First-principles data

- bixbyite Y2O3, N-Al pair (N_O–Al_Y), q = -1, point group C1: HSE06 at r2SCAN's lattice mean distance from Al to 3 O neighbours (for the defect's Al) 1.898 Å, bond length N-Al (at the defect) 1.920 Å